Simulation summary

Compound & Symmetry & System & experiment & Method & Remark & Electron band mass [mₑ] \\
\hline
ordered Sn0.2Si0.8C & P3m1 & -3% axial strain in the [1-100] direction & - & PBE & doubtful: the gap is so narrow that the bands may be inverted & 0.37 \\
In5AlAs6 & P-4m2 & external pressure of 6 GPa & - & MS2 & - & 0.05 \\
AlTaO4 & Cmc21 & -1.5% biaxial strain in the (001) plane & - & r²SCAN & doubtful & 2.36 \\
SnCdO2 & Aem2 & - & - & GLLB-SC & - & 0.98 \\
ordered GaP0.6As0.4 & R3m & - & - & r²SCAN & - & 0.09 \\
Li6ZnO4 & P42/nmc & - & - & SCAN & - & 0.60 \\
Ga4Al2P5As & Cm & ε_biax = +1% in the (001) plane & - & RPBE & - & 0.13 \\
gallium nitride (GaN) & P63/mmc & external pressure of 1.5 GPa & GaN (phase not stated) at ambient pressure: electron mass = 0.2 m_e (isotropic, conduction band minimum) & LDA & - & 0.19 \\